wurtzite-derived BeSiN2 | DFT (r2SCAN) | Fröhlich polaron binding energy Ep (hole): 228 meV | electron Fröhlich polaron binding energy: 108 meV
PtS [P42/m] | DFT (r2SCAN) | Fröhlich polaron binding energy Ep (hole): 2 meV | electron Fröhlich polaron binding energy: 2 meV
ordered Mg0.5Hg0.5Se0.5S0.5 [R3m] | DFT (r2SCAN) | Fröhlich polaron binding energy Ep (hole): 35 meV | electron Fröhlich polaron binding energy: 14 meV
BaYCuS3 [Cmcm] | DFT (r2SCAN) | Fröhlich polaron binding energy Ep (hole): 61 meV | electron Fröhlich polaron binding energy: 50 meV
MgF2 [Pbcn] | DFT (r2SCAN) | Fröhlich polaron binding energy Ep (hole): 989 meV | electron Fröhlich polaron binding energy: 228 meV
B4 MgSe | DFT (r2SCAN) | Fröhlich polaron binding energy Ep (hole): 71 meV | electron Fröhlich polaron binding energy: 30 meV
quartz (SiO2) [P3221] | DFT (r2SCAN) | Fröhlich polaron binding energy Ep (hole): 586 meV | electron Fröhlich polaron binding energy: 169 meV
ordered GeSe0.5S0.5 [P21/m] | DFT (r2SCAN) | Fröhlich polaron binding energy Ep (hole): 22 meV | electron Fröhlich polaron binding energy: 14 meV